DFT results

- Na2Cu2ZrTe4 [C2/m]: HSE06 volume 26.0 Å³ per atom
- SrNiGe2 [R-3m, rhombohedral]: HSE06 calculated band gap 0.00 eV
- Sr3CaZn2N3Cl3 [Cm, monoclinic]: r²SCAN formation energy -1.31 eV per atom
- MgIn2SeS2Te [P1, triclinic]: SevenNet-0 (machine-learned potential) volume 29.3 Å³ per atom
- Sr2ZrSnO6 [Pm]: r2SCAN+rVV10 mean electron effective mass 0.50 electron masses
- TaVN [P31m]: PBEsol elastic constant C33 479.2 GPa, elastic constant C44 168.2 GPa, Poisson's ratio (Hill average) 0.272, longitudinal speed of sound in a polycrystal 6.554 km/s, transverse speed of sound in a polycrystal 3.669 km/s, elastic Debye temperature 535.9 K
- Ni5Si [Cmmm]: AM05 net magnetic moment 0.14 μB per atom
- LiAlSe2 [I-42d]: PBEsol volume 22.9 Å³ per atom
- AlO (aluminium monoxide) [Immm, orthorhombic]: PBEsol volume 12.5 Å³ per atom
- wurtzite indium(III) phosphide [P63mc, hexagonal]: r²SCAN shear modulus (Hill average) 34.26 GPa, Young's modulus (Hill average) 87.88 GPa, energy relative to the zinc blende structure 5.06 meV/atom, Poisson's ratio (Hill average) 0.283, Vickers hardness (empirical estimate) 5.173 GPa [lab value: InP (F-43m): shear modulus = 34 GPa, Young's modulus = 86 GPa, Poisson's ratio = 0.36, microindentation hardness = 540 kgf/mm²]
- V2WNb2 [R-3m, rhombohedral]: SevenNet-l3i5 (machine-learned potential) formation energy -0.08 eV per atom
- Rb2LiZrOF5 [I4mm, tetragonal]: SevenNet-l3i5 (machine-learned potential) shear modulus (Hill average) 15.36 GPa, Young's modulus (Hill average) 40.30 GPa, elastic constant C11 70.43 GPa, elastic constant C12 17.20 GPa, elastic constant C13 26.32 GPa, elastic constant C33 44.75 GPa
- YCrF6 [Fm-3m, cubic]: LDA volume 16.2 Å³ per atom
- Sr4Au2N [I4/mmm, tetragonal]: r2SCAN+SOC formation energy -0.69 eV per atom
- Sc2NiZn [Cmmm, orthorhombic]: PET-OMat-S (machine-learned potential) volume 17.3 Å³ per atom
- Nb4VMo [P-3m1, trigonal]: PBEsol density of states within about 0.2 eV of the Fermi level 1.301 states/eV per atom, shear modulus (Hill average) 33.53 GPa, Young's modulus (Hill average) 95.15 GPa, elastic constant C11 236.8 GPa, elastic constant C12 173.0 GPa, elastic constant C13 181.7 GPa